Calculated properties

crystal & system & theory & remark & result \\
\hline
In dangling bond (back-bonded to two As and one O) near the Al2O3/In-terminated InAs(001) interface & 0.5 Å into the InAs from interface 2, the lower cation-terminated (001) face of InAs against Al2O3, Fermi level at the VBM of InAs, against H2 molecules & HSE & one site in one model; not checked against measurements & formation energy in charge state 0, referenced to the H-passivated site 0.19 eV \\
O dangling bond (backed by one Ge) near the interface of GeO2 on Ge(110) & in a-GeO2 1.6 Å from interface 1, Fermi energy at the Ge valence-band edge, against the isolated H2 molecule & HISS & one site in one model; a nearby site is lower; a lower state of another sort isn't counted; not checked against measurements & formation energy in charge state -1, referenced to the H-passivated site 2.49 eV \\